Calculated properties

Bi₂PdO₄ in I4cm, No. 108, structure optimized with r2SCAN by PBEsol + Boltzmann transport with a constant mean free path (remark: the same calculation in r2SCAN missed its lab check; it has a gap, or nearly one, in some functional, so may be no metal) -> 1/(e·abs(mean RH)) at 295 K 1.05 ×10²² cm⁻³, μ_Hall/ℓ (T = 295 K, MFP ℓ in nm) 1.12 cm2/V·s
aqueous complexation of [In(C₂O₄)(H₂O)₄]⁺ by C₂O₄²⁻ yielding [In(C₂O₄)₂(H₂O)₂]⁻ + 2 H₂O, ligand, in any protonation state: oxalate by r²SCAN-D4/SMD//B3LYP-D4 with no outer waters (remark: the same calculation in ωB97M-V/SMD missed its lab check; the method's mean absolute error on like measurements is 8.8 log units) -> log10 of the stability constant at 25 °C 17.4
the (102) twin boundary in monoclinic HfO2 by hybrid DFT (HSE06) (remark: not checked against measurements) -> grain boundary energy 1.008 J/m²
Σ13 (320)[001] symmetric tilt grain boundary in bcc W by DFT (r2SCAN) -> shortest tungsten-tungsten distance 2.48 Å
In_4 on clean α-Al₂O₃(0001), most stable configuration found, no reaction with the surface by rev-vdW-DF2 (remark: the same calculation in r2SCAN+rVV10 missed its lab check; the flat form isn't level) -> Eb = [n E_adatom/slab − E_cluster/slab − (n − 1) E_slab]/n 0.45 eV, reaction energy for cluster(N) → cluster(N−1) + isolated adatom, all adsorbed 1.00 eV, average energy per atom needed to remove all atoms of the cluster from the surface to vacuum as free atoms 2.03 eV, energy to split into supported clusters of 2 and 2 atoms 0.37 eV
HfO₂:Sr (Pca2₁, 3.12% cation-site substitution, 1.56% of O sites vacant for charge balance), biaxially strained (-2%) (111) film, one Hf₃₁SrO₆₃ special quasi-random supercell, monodomain state, direction 1 the long axis and direction 3 the polar axis, with P measured from fluorite by DFT (PBEsol) (remark: not checked against measurements) -> d33,eff of a clamped film along the film normal -3.49 pm/V
substitutional F atom occupying the O site at the (11-20) wall between 180° domains in R3c LiNbO₃, wall of Y type, charge +1, defect at (0.625, 0.875, 0.25) in the non-polar parent phase's rhombohedral cell, coverage of one defect per 82 Å² of wall by r²SCAN+rVV10 -> shortest bond length of F at its most favorable position at the domain wall 1.99 Å, Bader atomic charge of F in the minimum-energy configuration at the domain wall -0.84 e, shortest bond length of F in the energetically favored domain 2.03 Å, Bader atomic charge of F in the domain where it is most stable -0.82 e
bare Si(100), with buckled dimers (p(2×2)), one impact of a neutral 25 eV H atom, incident along the normal, aimed at a point 0.1 Å from the highest Si atom, on a line that passes 0.10 Å from Si at the top and 1.82 Å from Si 1.4 Å below the top, slab at 0 K by PBEsol on r²SCAN geometries (remark: not checked against measurements; the pseudopotentials make the closest collision's repulsion too low; one trajectory, not a mean; too near zero to tell its sign) -> total-energy difference, final state (relaxed slab, departed species at rest) minus initial state (undisturbed slab, free projectile) -0.12 eV
HCOOH* → HCOO* + H* on Rh(111) already carrying 6.0 × 10¹⁴ CO/cm², in-plane cell area 1.01 nm² by harmonic transition-state theory on optB88-vdW//rev-vdW-DF2 (remark: the same calculation in rev-vdW-DF2 missed its lab check on clean surfaces' barriers; any barrier to entering the layer is left out) -> log10 of the unblocked reaction probability per gas-surface encounter at 300 °C (no blocking by the layer) 0.0
single Re atom on freestanding 1H-TaS₂ monolayer with one S vacancy in the top S layer by r²SCAN+rVV10 on rev-vdW-DF2 geometries (remark: this method missed its lab check; noisy, as this method makes the sheet falsely magnetic) -> relative energy of the deepest site (zero: adatom on pristine sheet) 0.23 eV, energy difference between the penetration transition state and an adatom on the pristine sheet, positive if the transition state is higher 2.67 eV
Ruddlesden-Popper phase Ba₃Ti₂O₇, (001) film at +2% biaxial strain, space group Fmm2, the ideal Ruddlesden-Popper cell's axes a ≤ b, single domain at 0 K and fixed strain by DFT (PBEsol) (remark: the same calculation in r2SCAN+rVV10 missed its lab check; the cell is polar, so this may be a frozen ferroelectric's response) -> lowest principal static dielectric constant 24.3, middle eigenvalue of the static dielectric tensor 27.2, largest principal static dielectric constant 42.7
amorphous phase of In-Ga-Zn-O with 4:2:3 cation stoichiometry, In atom (with a share of the trapped electrons; neighbours O at 2.13, 2.18, 2.19 and 2.32 Å; nearest metal In at 2.72 Å; 3.2 Å from the defect) at interstitial H (charge -1; as a hydroxyl; nearest metals Zn at 2.4 Å, Ga at 2.5 Å, Zn at 3.0 Å, In at 3.2 Å and Ga at 3.3 Å) by HSE06 ΔSCF on r²SCAN geometries (remark: not checked against measurements; a learned potential made the glass; it may ionize in a larger cell; metals trap two of the electrons, and in HSE06 such forms are almost never as stable as charge +1; includes a lasting rearrangement of the glass; without the cell's charged background, about 0.2 eV higher per unit of positive charge) -> ΔBE(In 3d) relative to the In mean in the defect-free film -0.50 eV